Simulation summary

NbV₂SiC₄ (P3m1, trigonal) was studied in TM, where its average DOS within approximately ±0.2 eV of the Fermi level equals 0.594 states/eV per atom.
Within rVV10, Al₂B (P6₃/mmc, hexagonal) (in the unit cell of Al₂C) is found to have an average DOS within approximately ±0.2 eV of the Fermi level of 0.327 states/eV per atom.